Simulation summary

SrV3O8(100) surface [No. 12], d_slab = 8.6 Å by r2SCAN meta-GGA => VBM depth below vacuum 5.73 eV
In2Al3P3As2(010) surface [No. 8], d_slab = 4.0 Å by SOGGA => VBM depth below vacuum 5.55 eV
GaAlP2(001) surface [No. 10], d_slab = 6.5 Å by TASK => VBM depth below vacuum 5.82 eV
Bi2In2Sb2Te9 [No. 8], 2D form, N = 2 layers by r2SCAN meta-GGA (remark: doubtful) => VBM depth below vacuum 5.21 eV
BaSnO3 [R-3], (11-20) surface, 11.4 Å film by r2SCAN meta-GGA => VBM depth below vacuum 5.81 eV [experiment: BaSnO3 (Pm-3m): ionisation energy 7.01 eV]
Hg2ZnO3(100) surface [No. 36], d_slab = 15.8 Å by r2SCAN meta-GGA => VBM depth below vacuum 5.24 eV
Ba2GeO4(001) surface [No. 139], d_slab = 12.9 Å by r2SCAN meta-GGA => VBM depth below vacuum 3.08 eV
CsRbLa2O4 [P-6m2], (11-20) surface, 7.4 Å film by r2SCAN meta-GGA => VBM depth below vacuum 2.89 eV